DFT-r2SCAN predicts that CrMoN2 in P-3m1 has a DOS near E_F (about ±0.2 eV) of 0.649 states/eV per atom and a mean Fermi speed of 4.475 10⁵ m/s.

optB88-vdW predicts that HfPd in P4/nmm (biaxial ε_∥ = +3%, (110) plane) has a DOS near E_F (about ±0.2 eV) of 0.921 states/eV per atom and a mean Fermi speed of 2.276 10⁵ m/s.

DFT (LDA) predicts that GeSiC in I-4m2 has a DOS near E_F (about ±0.2 eV) of 0.150 states/eV per atom.

SCAN+rVV10 predicts that GeSbTe3 in P21/m (+0.75% shear strain between [010] and [100]) (remark: doubtful) has a DOS near E_F (about ±0.2 eV) of 0.547 states/eV per atom.

r2SCAN-L gives Nb6MoPd in Cmmm (at 3 GPa) a DOS near E_F (about ±0.2 eV) of 0.786 states/eV per atom.

GAM predicts that In4NSb3 in R3m (at p = 1.5 GPa) has a DOS near E_F (about ±0.2 eV) of 0.181 states/eV per atom.

DFT-HSE06 predicts that Sc4AgCu2Zn in R-3m has a DOS near E_F (about ±0.2 eV) of 0.539 states/eV per atom, a polycrystalline shear modulus in the Voigt-Reuss-Hill approximation of 43.41 GPa, a polycrystalline Young's modulus (Hill) of 111.2 GPa, an elastic constant C11 of 150.1 GPa, an elastic constant C12 of 56.40 GPa and an elastic constant C13 of 47.34 GPa.

DFT-r2SCAN predicts that CuAl3 in P63/mmc (on the lattice of RhAl3) has a DOS near E_F (about ±0.2 eV) of 0.390 states/eV per atom.

BLYP predicts that AlBSb2 in R3m ((10-10) in-plane biaxial strain of +2.25%, no out-of-plane cell relaxation) has a DOS near E_F (about ±0.2 eV) of 0.027 states/eV per atom.

MS1 predicts that VFeCoGa in F-43m (uniaxial strain ∥ [001]: -0.8%) has a DOS near E_F (about ±0.2 eV) of 0.490 states/eV per atom, a mean Fermi speed of 2.075 10⁵ m/s, a spin polarization around the Fermi energy of 99.33 %, a highest spin moment of any atom of 0.807 μ_B, an E_strain of 0.130 meV/atom and an axial stress under uniaxial loading (tensile positive) of -0.204 GPa.

DFT-HSE06 predicts that ordered In0.75Al0.25Sb in P2/m has a DOS near E_F (about ±0.2 eV) of 0.497 states/eV per atom.

DFT-HSE06 gives WCo3Si4 in R3 a DOS near E_F (about ±0.2 eV) of 0.270 states/eV per atom.

MGGAC gives ordered Al0.5Ga0.5 in R-3m a DOS near E_F (about ±0.2 eV) of 0.380 states/eV per atom and a mean Fermi speed of 14.22 10⁵ m/s.

MS-B86bl gives AlNi in C2/m ((001) in-plane biaxial strain of +3%, no out-of-plane cell relaxation) a DOS near E_F (about ±0.2 eV) of 0.432 states/eV per atom.

DFT-PBEsol gives CuAg3Au3In3 in P3m1 a DOS near E_F (about ±0.2 eV) of 0.349 states/eV per atom.

DFT-HSE06 predicts that Mg3Ni2PdGa3 in P-6 has a DOS near E_F (about ±0.2 eV) of 0.257 states/eV per atom.

DFT-PBEsol predicts that CoAgCuAl in Pmmm has a DOS near E_F (about ±0.2 eV) of 0.534 states/eV per atom and a mean Fermi speed of 3.115 10⁵ m/s.

DFT (LDA) gives Cd3SbBr3 in Pm-3m a DOS near E_F (about ±0.2 eV) of 0.194 states/eV per atom.

HSEsol predicts that Ir2NiCu2Al5 in Cm (using the Co2NiCu2Al5 cell parameters) has a DOS near E_F (about ±0.2 eV) of 0.285 states/eV per atom.

DFT-PBEsol gives CoPdSi in P4/nmm (using the PdPtSi cell parameters) a DOS near E_F (about ±0.2 eV) of 0.623 states/eV per atom.

DFT-r2SCAN gives Cd3PbS4 in Pm-3m a DOS near E_F (about ±0.2 eV) of 0.105 states/eV per atom, a polycrystalline shear modulus in the Voigt-Reuss-Hill approximation of 34.02 GPa, a polycrystalline Young's modulus (Hill) of 88.23 GPa, an elastic constant C11 of 130.4 GPa, an elastic constant C12 of 43.26 GPa and an elastic constant C44 of 28.82 GPa.

DFT-r2SCAN gives Ta4Nb3W in P4/mmm a DOS near E_F (about ±0.2 eV) of 1.222 states/eV per atom.

DFT-PBEsol gives Nb2V3Mo in R-3m ((0001) in-plane biaxial strain of -3%, no out-of-plane cell relaxation) (remark: doubtful: the average over energy may be far from the value at the Fermi level itself, and can even change the other way) a DOS near E_F (about ±0.2 eV) of 0.744 states/eV per atom.

DFT-PBEsol gives ordered Sn2.5Si1.5Pb in Imm2 ((001) in-plane biaxial strain of +1%, no out-of-plane cell relaxation) a DOS near E_F (about ±0.2 eV) of 0.175 states/eV per atom, an E_strain of 1.978 meV/atom and an average in-plane stress (tensile positive) of 1.029 GPa.

vdW-DF-C09 gives MoGa in I41/amd a DOS near E_F (about ±0.2 eV) of 0.633 states/eV per atom.

DFT-HSE06 predicts that Hf2Zr2Al3 in P6/mmm ((0001) in-plane biaxial strain of +2%, no out-of-plane cell relaxation) has a DOS near E_F (about ±0.2 eV) of 0.286 states/eV per atom, an E_strain of 14.06 meV/atom and an average in-plane stress (tensile positive) of 5.447 GPa.

DFT-r2SCAN predicts that MnNiSn in P63/mmc (using the MnNiGe cell parameters) has a DOS near E_F (about ±0.2 eV) of 0.625 states/eV per atom, a spin polarization around the Fermi energy of -59.52 % and a highest spin moment of any atom of 3.534 μ_B.

DFT-PBEsol predicts that SrIn in Pm-3m has a DOS near E_F (about ±0.2 eV) of 0.578 states/eV per atom, a mean Fermi speed of 7.352 10⁵ m/s, a polycrystalline shear modulus in the Voigt-Reuss-Hill approximation of 19.96 GPa, a polycrystalline Young's modulus (Hill) of 49.40 GPa, a ΔE relative to R-3m of -109.6 meV/atom and a Poisson's ratio (Hill) of 0.238.

LAK predicts that Hf3Cu in Pm-3m (remark: doubtful) has a DOS near E_F (about ±0.2 eV) of 1.369 states/eV per atom and a mean Fermi speed of 2.161 10⁵ m/s.

optB86b-vdW predicts that A15 Nb3Sn (biaxial ε_∥ = -1%, (110) plane) (remark: doubtful: the cells may differ in a second way, such as a distortion that only some of them made, so their differences needn't come from the stated change) has a DOS near E_F (about ±0.2 eV) of 1.347 states/eV per atom.

rMS-RPBEl predicts that WAs in I41md (using the WP cell parameters) has a DOS near E_F (about ±0.2 eV) of 0.539 states/eV per atom and a mean Fermi speed of 4.726 10⁵ m/s.

OFR2 predicts that CaInSi in P63/mmc (at p = 2 GPa) has a DOS near E_F (about ±0.2 eV) of 0.386 states/eV per atom.